r2SCAN+rVV10 run on Pt/Cu(100) (single adatom, 1.5% biaxial compression) finished: nearest Cu neighbor distance at the minimum-energy binding site = 2.44 Å, vertical distance above the outermost atom of the clean surface, at the minimum-energy site = 1.69 Å, atoms-in-molecules (AIM) charge at the lowest-energy site = -0.55 e, adatom spin moment magnitude (Hirshfeld) at the preferred adsorption site = 0.00 Bohr magnetons